Calculated properties

## gaseous Ru(nacnac)3, nacnac: N,N'-dimethyl-2,4-pentanediiminato
PBE0-D3(BJ) results
closest Ru-N separation between the central atom and its ligands: 2.042 Å
r_max(Ru–N), central atom to ligand: 2.120 Å
IAO net atomic charge on the central ruthenium atom: 0.99 e
Bader charge of the central Ru atom: 1.41 e

## gaseous Ru(Me-amd)2(CO)2, Me-amd: N,N'-dimethylacetamidinate
PBE0-D3(BJ) results
closest ruthenium-nitrogen contact between central atom and ligand: 2.080 Å
longest distance from the central Ru to a coordinated N: 2.122 Å
center-to-ligand Ru-C distance: 1.858 Å
Knizia IAO charge on the central Ru atom: 0.82 e
Bader charge on the central Ru: 1.23 e